Crystal, Space group, Case, Method, Remark, Result
As3In7N3Sb, Imm2, "under uniaxial strain of -2.4% in the [001] direction, other dimensions fixed", DFT-r2SCAN, -, mean distance to the nearest neighbour 2.395 Å; shortest distance from N to its first shell of neighbours 2.200 Å; longest distance from N to its first shell of neighbours 2.267 Å
AsBiLu2, R-3m, -1.2% equibiaxial strain in (0001), OFR2, -, calculated band gap 0.0 eV
Ag3FO4S, P-43m, "under uniaxial strain of -3% in the [110] direction, other dimensions fixed", DFT (LDA), -, "energy relative to the unstrained cell 3.976 meV/atom; uniaxial stress, positive in tension -3.429 GPa"
barium platinum oxide Ba3PtO4, I4/mmm, -, DFT (LDA), doubtful, mean electron mass 0.48 electron masses